Within r2SCAN, MoN [P63/mmc] is found to have a volumetric mass density of 9.14 g/cm³, a cohesive energy Ec of 5.71 eV per atom and a DOS at EF of 0.34 per eV per atom. When MoN (hexagonal) is measured, the density is 9.2 g/cm³ (298 K).

Ca3BiF4 [P4/mmm] was studied in r²SCAN+rVV10, where its volumetric mass density equals 4.83 g/cm³, its cohesive energy Ec equals 5.06 eV per atom and its DOS at EF equals 0.073 per eV per atom.

KPdH2 [Cmcm] was studied in r2SCAN, where its volumetric mass density equals 3.31 g/cm³, its energy relative to competing phases equals 2 meV/atom, its cohesive energy Ec equals 2.71 eV per atom and its DOS at EF equals 0.14 per eV per atom.

Within r²SCAN+D4, Ag3AuI4 [P-42m] is found to have a volumetric mass density of 6.84 g/cm³ and an energy relative to competing phases of 46 meV/atom.

Cs2Ge2O3 [R-3m] was studied in r2SCAN, where its volumetric mass density equals 4.57 g/cm³, its energy relative to competing phases equals 114 meV/atom and its cohesive energy Ec equals 4.00 eV per atom.

Na2CO3 [Cc] was studied in r2SCAN, where its volumetric mass density equals 2.61 g/cm³, its energy relative to competing phases equals -236 meV/atom and its cohesive energy Ec equals 4.93 eV per atom. Experimentally, Na2CO3 (C2/m) has a density of 2.53 g/cm³ (specific gravity) and a cohesive energy of 2809.5 kJ/mol (enthalpy of atomisation at 298.15 K).

Rh2BeH2 [I4/mmm] was studied in r2SCAN, where its volumetric mass density equals 9.04 g/cm³, its energy relative to competing phases equals 59 meV/atom, its cohesive energy Ec equals 4.07 eV per atom and its DOS at EF equals 0.29 per eV per atom.

Within r²SCAN+rVV10, CdIn4I2Br4 [P4/mnc] is found to have a volumetric mass density of 5.35 g/cm³, an energy relative to competing phases of 23 meV/atom and a cohesive energy Ec of 2.61 eV per atom.

Within r²SCAN+rVV10, Ra2P2Se6 [R-3m] is found to have a volumetric mass density of 5.64 g/cm³, an energy relative to competing phases of 23 meV/atom and a cohesive energy Ec of 3.83 eV per atom.

Within r2SCAN, CuSnTaS5 [P21/m] is found to have a volumetric mass density of 4.91 g/cm³, an energy relative to competing phases of 35 meV/atom and a cohesive energy Ec of 4.46 eV per atom.

Within PBEsol, PbIn2Zr2O4 [P-3m1] is found to have a volumetric mass density of 6.07 g/cm³ and a DOS at EF of 0.24 per eV per atom.

NaLuGe [F-43m] was studied in r2SCAN, where its volumetric mass density equals 5.82 g/cm³, its energy relative to competing phases equals 187 meV/atom and its cohesive energy Ec equals 3.49 eV per atom.

Within r2SCAN, SnIF [P3m1] is found to have a volumetric mass density of 5.64 g/cm³, an energy relative to competing phases of 133 meV/atom and a cohesive energy Ec of 3.14 eV per atom.

Na3VO4 [P-421c] was studied in r2SCAN, where its volumetric mass density equals 2.87 g/cm³, its energy relative to competing phases equals 8 meV/atom and its cohesive energy Ec equals 4.74 eV per atom. In the lab, Na3VO4 (cubic) shows a density of 2.722 g/cm³.

Ca4YO4N [I4/mmm] was studied in r²SCAN+rVV10, where its volumetric mass density equals 3.92 g/cm³, its energy relative to competing phases equals 20 meV/atom and its cohesive energy Ec equals 5.95 eV per atom.

YZn3N3 [P63/mmc] was studied in r2SCAN, where its volumetric mass density equals 6.30 g/cm³, its energy relative to competing phases equals -42 meV/atom and its cohesive energy Ec equals 3.89 eV per atom.

MgAlP8 [P-1] was studied in r2SCAN, where its volumetric mass density equals 2.72 g/cm³, its energy relative to competing phases equals 66 meV/atom, its cohesive energy Ec equals 3.52 eV per atom and its DOS at EF equals 0.20 per eV per atom.

Within PBEsol, Tl4BSe3Br [R3m] is found to have a volumetric mass density of 7.24 g/cm³.

SiCN [Pbcn] was studied in r²SCAN+rVV10, where its volumetric mass density equals 2.46 g/cm³, its energy relative to competing phases equals 284 meV/atom and its cohesive energy Ec equals 6.33 eV per atom.

CaCu4As2 [R-3m] was studied in r2SCAN, where its volumetric mass density equals 6.68 g/cm³, its energy relative to competing phases equals 15 meV/atom, its cohesive energy Ec equals 3.75 eV per atom and its DOS at EF equals 0.19 per eV per atom.

Na2NiO2 [Cmc21] was studied in r²SCAN+rVV10, where its volumetric mass density equals 3.95 g/cm³, its energy relative to competing phases equals -60 meV/atom and its cohesive energy Ec equals 3.98 eV per atom.

Within r²SCAN+rVV10, LiCa2CuSb4 [P-4m2] is found to have a volumetric mass density of 5.48 g/cm³, a cohesive energy Ec of 3.32 eV per atom and a DOS at EF of 0.443 per eV per atom.

tetragonal PbTeO3 was studied in r²SCAN+rVV10, where its volumetric mass density equals 7.63 g/cm³, its energy relative to competing phases equals -13 meV/atom and its cohesive energy Ec equals 4.10 eV per atom. Measurements on PbTeO3 (cubic) find a density of 7.39 g/cm³ (directly measured density).

In2MoS2 [P3m1] was studied in r²SCAN+rVV10, where its volumetric mass density equals 6.13 g/cm³, its energy relative to competing phases equals 21 meV/atom, its cohesive energy Ec equals 4.07 eV per atom and its DOS at EF equals 0.19 per eV per atom.

K2PtP2 [Cmcm] was studied in r2SCAN, where its volumetric mass density equals 4.53 g/cm³, its cohesive energy Ec equals 3.26 eV per atom and its DOS at EF equals 0.59 per eV per atom.

Within r²SCAN+U, wurtzite LiF [P63mc] (no spin) is found to have a volumetric mass density of 2.19 g/cm³. In the lab, LiF (rock-salt, Fm-3m) shows a density of 2.6 g/cm³.

Li2BaMg2Ge2 [R-3m] was studied in r2SCAN, where its volumetric mass density equals 3.59 g/cm³, its energy relative to competing phases equals -15 meV/atom, its cohesive energy Ec equals 2.85 eV per atom and its DOS at EF equals 0.05 per eV per atom.

Within r2SCAN, perovskite Ti3AlN is found to have a volumetric mass density of 4.41 g/cm³, a cohesive energy Ec of 5.52 eV per atom and a DOS at EF of 0.776 per eV per atom.

Within r²SCAN+rVV10, RbSeCN [Cm] is found to have a volumetric mass density of 3.14 g/cm³, an energy relative to competing phases of 177 meV/atom and a cohesive energy Ec of 4.40 eV per atom.

Within r2SCAN, NaNbO2 [P63/mmc] is found to have a volumetric mass density of 5.64 g/cm³, an energy relative to competing phases of -88 meV/atom and a cohesive energy Ec of 5.76 eV per atom.

Within r²SCAN+rVV10, PbSnW2O8 [C2] is found to have a volumetric mass density of 7.75 g/cm³ and a cohesive energy Ec of 5.89 eV per atom.

ZrSCl6 [P-1] was studied in r²SCAN+rVV10, where its volumetric mass density equals 2.52 g/cm³ and its cohesive energy Ec equals 3.54 eV per atom.